RPBE gives a perfect crystal of bcc Mo (smallest cell, too small to slip, elongated along the normal to (114) at 0 K without lateral cell relaxation or shear, tensile stress counted positive) a normal stress under 30% tensile strain of 37.1 GPa and a normal stress under 33% tensile strain of 37.0 GPa.